We ran r2SCAN on LiAsF$_6$ in C2/m, no. 12 and found that its ⟨d$_{NN}$⟩ (As site, 6-fold coordination) is 1.737 angstrom. We ran r2SCAN on Na2ScAsS4 in P2/m, monoclinic and found that its ⟨d$_{NN}$⟩ (As site, 6-fold coordination) is 2.591 angstrom. We ran PBEsol on AuAs in P21/m and found that its ⟨d$_{NN}$⟩ (As site, 6-fold coordination) is 2.712 angstrom.